Computed values

## KMoSn$_{3}$ [No. 221]
r2SCAN meta-GGA results
magnetic moment: 0.0 μB per atom

## Na$_{2}$PtH$_{6}$ [No. 225]
DFT (PBE) results
formation energy per atom: -0.4 eV/atom

## C7H5N3S2 [P1]
r2SCAN meta-GGA results
average volume per atom: 15 Å³/atom

## NaGeOsO$_{5}$ [No. 15]
r2SCAN+rVV10 results
theoretical density: 6.35 g/cm³
formation energy ΔE$_{cp}$ relative to the most competing phases: 13 meV atom⁻¹
atomisation energy per atom: 5.12 eV/atom

## ZnMnSe$_{2}$ [No. 115]
r2SCAN meta-GGA results
theoretical density: 4.85 g/cm³
formation energy ΔE$_{cp}$ relative to the most competing phases: 9 meV atom⁻¹
atomisation energy per atom: 3.33 eV/atom
measured: Zn0.5Mn0.5Se (alloy, wurtzite, P63mc): density 4.7869 g/cm³ (X-ray density, X-ray diffraction)

## Ag8Te5Se3 [P1]
DFT (PBE) results
calculated bandgap energy: 0.2 eV

## Cs4CrReP4 [C2/m]
r2SCAN+rVV10 results
theoretical density: 4.59 g/cm³
atomisation energy per atom: 3.41 eV/atom
DOS at E$_{F}$: 0.472 per eV per atom

## Cs$_{2}$CuSb [No. 63]
HSE06 hybrid DFT results
calculated E$_{g}$ (direct): 1.78 eV
theoretical density: 4.54 g/cm³
formation energy ΔE$_{cp}$ relative to the most competing phases: -31 meV atom⁻¹